Crystal; Symmetry; Functional; Volume [Å³/atom]
Rb₂SBr₃I₃; #160; PET-MAD-S 1.6 (machine-learned potential); 36.2
In₃P₂Sb; #156; PET-OMat-S+D3(BJ) (machine-learned potential); 28.5
ordered Ba₀.₅Sr₀.₅TiO₃; #160; PET-MAD-S 1.6 (machine-learned potential); 12.5
GeSb₂Se₄; #160; rev-vdW-DF2; 26.0